Within r2SCAN meta-GGA, a Zn atom (bonded to 4 O at 1.93 to 2.01 Å) (the lower in coupling of 2 such) in amorphous In-Zn-O with In:Zn = 1:5 (defect-free, quenched sample 4) (remark: such values missed their lab check; a learned potential made the glass) is found to have a QCC C_Q for Zn-67 of -10.7 MHz and an EFG asymmetry parameter η of 0.64.

A Zn atom (bonded to 4 O; 4.00 Å from the defect) at interstitial H (charge -1; as H on metal; nearest metals Zn at 1.6 Å, Zn at 1.7 Å, Zn at 2.7 Å, Zn at 2.9 Å and Zn at 3.0 Å) in amorphous Ga-Zn-O with Ga:Zn = 1:5 was studied in HSE06 on r²SCAN geometries (remark: such values missed their lab check; a learned potential made the glass; usually not the lowest form at this charge; includes a lasting rearrangement of the glass), where its QCC C_Q for Zn-67 equals -25.9 MHz.

A Zn atom (bonded to 4 O; 3.74 Å from the defect) at an O vacancy (charge 0; the missing O was bonded to 1 Ga and 2 Zn; nearest metals Zn at 1.4 Å, Ga at 1.7 Å, Zn at 1.9 Å, Ga at 3.1 Å and Ga at 3.4 Å) in amorphous Ga-Zn-O with Ga:Zn = 1:1 was studied in r2SCAN meta-GGA (remark: such values missed their lab check; a learned potential made the glass), where its QCC C_Q for Zn-67 equals 38.3 MHz and its EFG asymmetry parameter η equals 0.12.

Within LAK on r²SCAN geometries, a Zn atom (with a share of the trapped electrons; neighbours O at 1.90, 2.03 and 2.09 Å; nearest metal Zn at 2.43 Å; 2.95 Å from the defect) at interstitial H (charge -1; as a hydroxyl; nearest metals Zn at 2.5 Å, Zn at 2.5 Å, In at 2.7 Å, In at 2.9 Å and Zn at 3.0 Å) in amorphous In-Zn-O with In:Zn = 1:2 (remark: such values missed their lab check; a learned potential made the glass; it may ionize in a larger cell; metals trap two of the electrons, and in HSE06 such forms are almost never as stable as charge +1; includes a lasting rearrangement of the glass) is found to have a QCC C_Q for Zn-67 of -19.1 MHz and an EFG asymmetry parameter η of 0.63.

Within HSE06 on r²SCAN geometries, a Zn atom (bonded to 4 O at 1.87 to 2.06 Å) in amorphous Ga-Zn oxide (Ga:Zn = 1:2) (defect-free, quenched sample 4) (remark: such values missed their lab check; a learned potential made the glass) is found to have a QCC C_Q for Zn-67 of -24.5 MHz.

A Zn atom (bonded to 3 O; 3.98 Å from the defect) at interstitial H (charge -1; as H on metal; nearest metals In at 1.7 Å, Zn at 1.8 Å, In at 2.1 Å, In at 3.3 Å and In at 3.4 Å) in amorphous In-Zn-O with In:Zn = 2:1 was studied in r2SCAN meta-GGA (remark: such values missed their lab check; a learned potential made the glass; usually not the lowest form at this charge), where its QCC C_Q for Zn-67 equals 50.6 MHz and its EFG asymmetry parameter η equals 0.07.

Within HSE06 on r²SCAN geometries, a Zn atom (bonded to 4 O at 1.91 to 2.01 Å) in a-InGaZnO (In:Ga:Zn = 2:1:2) (defect-free, quenched sample 6) (remark: such values missed their lab check; a learned potential made the glass) is found to have a QCC C_Q for Zn-67 of 22.8 MHz.

Within HSE06 on r²SCAN geometries, a Zn atom (bonded to 5 O; 3.99 Å from the defect) at interstitial H (charge -1; as H on metal; nearest metals In at 1.8 Å, In at 2.1 Å, Zn at 2.2 Å, Zn at 2.4 Å and Zn at 3.2 Å) in a-InGaZnO (In:Ga:Zn = 1:1:4) (remark: such values missed their lab check; a learned potential made the glass; usually not the lowest form at this charge) is found to have a QCC C_Q for Zn-67 of -13.2 MHz.

A Zn atom (bonded to 4 O at 1.92 to 2.18 Å) in amorphous In-Ga-Zn oxide (In:Ga:Zn = 2:1:3) (defect-free, quenched sample 4) was studied in r2SCAN meta-GGA (remark: such values missed their lab check; a learned potential made the glass), where its QCC C_Q for Zn-67 equals -29.8 MHz and its EFG asymmetry parameter η equals 0.33.

A Zn atom (bonded to 4 O; 2.83 Å from the defect) at an O vacancy (charge 0; the missing O was bonded to 2 In and 1 Zn; nearest metals In at 2.0 Å, In at 2.1 Å, Zn at 2.6 Å, Zn at 2.8 Å and Zn at 3.4 Å) in amorphous In-Zn-O with In:Zn = 1:3 was studied in HSE06 on r²SCAN geometries (remark: such values missed their lab check; a learned potential made the glass; it may ionize in a larger cell), where its QCC C_Q for Zn-67 equals 44.6 MHz.

Within r2SCAN meta-GGA, a Zn atom (bonded to 4 O at 1.96 to 2.16 Å) in amorphous Ga-Zn oxide (Ga:Zn = 2:1) (defect-free, quenched sample 4) (remark: such values missed their lab check; a learned potential made the glass; the sign means little, as η is near 1) is found to have a QCC C_Q for Zn-67 of 17.2 MHz and an EFG asymmetry parameter η of 0.95.

Within HSE06 on r²SCAN geometries, a Zn atom (bonded to 4 O and 1 H; to 4 O without the defect; 1.75 Å from the defect) at an O vacancy with one H 4.2 Å away (charge -1; as H on metal; the missing O was bonded to 1 Ga and 3 Zn; the metals nearest to the vacant site are Zn at 1.4 Å, Zn at 1.4 Å, Zn at 1.6 Å, Zn at 3.4 Å and Zn at 3.4 Å) in amorphous In-Ga-Zn oxide (In:Ga:Zn = 1:3:6) (remark: such values missed their lab check; a learned potential made the glass; metals trap two of the electrons, and in HSE06 such forms are almost never as stable as charge +1) is found to have a QCC C_Q for Zn-67 of 9.2 MHz.

A Zn atom (bonded to 4 O; 3.63 Å from the defect) at interstitial H (charge -1; as H on metal; nearest metals Zn at 1.7 Å, In at 1.8 Å, Ga at 2.8 Å, Ga at 2.9 Å and Ga at 3.4 Å) in a-InGaZnO (In:Ga:Zn = 1:4:1) was studied in LAK on r²SCAN geometries (remark: such values missed their lab check; a learned potential made the glass; usually not the lowest form at this charge), where its QCC C_Q for Zn-67 equals -18.6 MHz.

Within LAK on r²SCAN geometries, a Zn atom (with a share of the trapped electrons; neighbours O at 2.00, 2.02 and 2.07 Å; nearest metal In at 2.60 Å; 4.19 Å from the defect) at interstitial H (charge -1; as a hydroxyl; nearest metals Zn at 2.4 Å, In at 2.6 Å, Ga at 2.6 Å, In at 2.7 Å and In at 2.9 Å) in a-InGaZnO (In:Ga:Zn = 3:1:1) (remark: such values missed their lab check; a learned potential made the glass; metals trap two of the electrons, and in HSE06 such forms are almost never as stable as charge +1; includes a lasting rearrangement of the glass; the sign means little, as η is near 1) is found to have a QCC C_Q for Zn-67 of -17.6 MHz and an EFG asymmetry parameter η of 0.92.

Within HSE06 on r²SCAN geometries, a Zn atom (bonded to 4 O at 1.93 to 1.98 Å) in a-InGaZnO (In:Ga:Zn = 3:2:1) (defect-free, quenched sample 6) (remark: such values missed their lab check; a learned potential made the glass) is found to have a QCC C_Q for Zn-67 of -14.0 MHz.

Within LAK on r²SCAN geometries, a Zn atom (bonded to 4 O; 3.43 Å from the defect) at interstitial H (charge +1; as a hydroxyl; nearest metals Zn at 2.3 Å, In at 2.4 Å, Ga at 2.6 Å, In at 2.6 Å and Ga at 2.8 Å) in amorphous In-Ga-Zn oxide (In:Ga:Zn = 1:2:1) (remark: such values missed their lab check; a learned potential made the glass) is found to have a QCC C_Q for Zn-67 of 24.4 MHz.